Simulation summary

Ba4PoSe3 (Pmmm, #47) by r²SCAN+rVV10 => V/N 38.5 Å³/atom
Co2AgK3Br8 (P-3m1, #164) by r²SCAN+U+rVV10 => V/N 32.1 Å³/atom
TlSb2Cl7 (P-1, #2) by r²SCAN+rVV10 => V/N 29.0 Å³/atom
Lu2CI2 (R-3m, #166) by r²SCAN+rVV10 => V/N 25.2 Å³/atom